First-principles data

formula; system; method; remark; log₁₀ of the pseudo-first-order rate constant per bond in s⁻¹, in equilibrium with gas at 1 bar and 400 °C; log₁₀ of the pseudo-first-order rate constant per bond in s⁻¹, in equilibrium with gas at 1 bar and 900 °C
a-SiN:H with 20 at.% H (Si44N62H26 model); reaction Si-H + H2S → Si-SH + H2 of one molecule with one Si-H bond, at one 1.48 Å bond picked as typical, with the attacked Si bonded to 2 H and 2 N, and the leaving H to 1 Si; transition-state theory on r2SCAN+rVV10; "not checked against measurements; the glass is a bond-switching model; other bonds change too; no tunnelling or back reaction"; -11.4; -4.5